Computed values

According to r²SCAN with independent particles and HSE06's gap, at long wavelengths, Sr6HgRe12O48 (space group P422, No. 89) (gap: HSE06, wavelength: 420, thickness: 500) has a n(0) (IPA) of 1.82 and a long-wavelength birefringence in the independent-particle approximation of 0.003. According to the Bethe-Salpeter equation (on r²SCAN's bands), Y2O2(SO4) (space group C2/c) has a Bethe-Salpeter binding energy Eb of the first singlet exciton of 1.062 eV, a first bright exciton energy above S1 of 0.000 meV, an energy difference ΔE between the first non-dark singlet state and the lowest singlet state of 0.000 meV, a total oscillator strength density of the lowest-lying bright exciton of 1.43 per nm³, an oscillator strength f of the lowest-energy bright exciton, maximized over light polarization of 4.3 per nm³ and an E(S1) − E(T1) of 74.6 meV. According to PBEsol, with the gap widened to HSE06's, HfSeS (space group P3m1) (carriers: holes) has an electronic dielectric constant with a scissor shift to the HSE06 band gap of 9.5 and a static dielectric constant with the band gap corrected to the HSE06 value of 40.2. According to an independent-particle absorption spectrum with spin-orbit coupling (PBE, with HSE06's shift), chalcopyrite InGaP2 (gap: HSE06, wavelength: 1550, thickness: 500) has a computed absorption onset relative to the band gap with spin–orbit coupling of 0.05 eV, a difference in optical absorption threshold between polarizations including spin-orbit interaction of 0.02 eV, a linear absorption coefficient at a wavelength of 1550 nm including spin-orbit effects of 0.00 per μm, an upper limit of solar power conversion efficiency (PCE) for a 500 nm film with SOC included of 20.4 %, a n(1550 nm) with SOC of 3.11 and an optical birefringence at λ = 1550 nm with spin-orbit interaction of 0.021. According to PBE, BeB2C2 (space group I4/mcm) has a volume of 9.1 Å³ per atom. According to r²SCAN+rVV10, CuZnTlP4 (space group F222, No. 22) has a formation energy from the elements of -0.10 eV/atom. According to r²SCAN+rVV10, ScTi2Nb3In2 (space group P4/mmm, No. 123) (remark: the magnetic order is undecided) has a net magnetization of 0.04 μ_B/atom. According to vdW-DF-cx, CsScI3 (space group P63/mmc, No. 194) has a volume of 38.5 Å³ per atom. According to r2SCAN, RbAuH2 (space group R-3m, No. 166) has a net magnetization of 0.00 μ_B/atom. At the r2SCAN level, antiperovskite La3InC shows a formation energy from the elements of -0.44 eV/atom. According to a calculation of effective masses (r²SCAN on HSE06's structure, without spin-orbit coupling), 2H-LiNbS2 (space group P63/mmc) has a mh* along the lightest direction of 0.56 m₀, a hole effective mass in the heaviest direction of 0.60 m₀, a splitting between the top two valence bands at the VBM of 1.02 eV, a minimum energy separation to the next conduction band for states near the CBM of 0.50 eV, a minimum splitting between the top two valence bands near the VBM of 0.68 eV and a larger of the average electron and hole effective masses in r2SCAN of 0.60 m₀. According to r²SCAN+rVV10, barium metavanadate (BaV2O6) (space group C2/m, No. 12) has a lowest optical phonon frequency of 93 cm^-1, an ω_max(Γ) with LO–TO splitting of 965 cm^-1 and a total width of the hyperbolic bands of 777 cm^-1.